CaYGa4 (space group I-4m2) by r2SCAN -> Ca-site Vzz -0.17 ×10²¹ V/m², Ca quadrupolar asymmetry parameter ηQ 0.00, abs(CQ) for Ca 0.172 MHz, highest-frequency Ca NQR line 0.037 MHz, Y-site Vzz -0.35 ×10²¹ V/m², Y quadrupolar asymmetry parameter ηQ 0.00
Cu2Cr3NbS8 (space group C2) by r2SCAN -> Cu-site Vzz -2.53 ×10²¹ V/m², Cu quadrupolar asymmetry parameter ηQ 0.68, abs(CQ) for Cu 13.4 MHz, highest-frequency Cu NQR line 7.21 MHz, Nb-site Vzz 1.10 ×10²¹ V/m², Nb quadrupolar asymmetry parameter ηQ 0.54
Ba3Au3Ga (space group C2/m) by r2SCAN -> Ga-site Vzz 4.68 ×10²¹ V/m², Ga quadrupolar asymmetry parameter ηQ 0.49, abs(CQ) for Ga 19.3 MHz, highest-frequency Ga NQR line 10.0 MHz
PdSeO4 (palladium selenate) (space group C2/c) by r2SCAN -> Se-site Vzz 0.84 ×10²¹ V/m², Se quadrupolar asymmetry parameter ηQ 0.69
Zn5Ga4 (space group I4/mmm) by r2SCAN -> Ga-site Vzz -5.28 ×10²¹ V/m², Ga quadrupolar asymmetry parameter ηQ 0.13, abs(CQ) for Ga 21.8 MHz, highest-frequency Ga NQR line 10.9 MHz
ScRuPdZn (space group Pmmm) by r2SCAN -> Zn-site Vzz -2.51 ×10²¹ V/m², Zn quadrupolar asymmetry parameter ηQ 0.95, abs(CQ) for Zn 7.40 MHz, highest-frequency Zn NQR line 1.97 MHz
MgRh2B2 (space group Fddd) by r2SCAN -> Mg-site Vzz 1.49 ×10²¹ V/m², Mg quadrupolar asymmetry parameter ηQ 0.76, abs(CQ) for Mg 7.19 MHz, highest-frequency Mg NQR line 1.98 MHz, Rh-site Vzz 11.9 ×10²¹ V/m², Rh quadrupolar asymmetry parameter ηQ 0.54
LaAuO2 (space group Immm) by r2SCAN -> La-site Vzz 18.2 ×10²¹ V/m², La quadrupolar asymmetry parameter ηQ 0.27, abs(CQ) for La 90.5 MHz, highest-frequency La NQR line 19.2 MHz, O-site Vzz 9.52 ×10²¹ V/m², O quadrupolar asymmetry parameter ηQ 0.04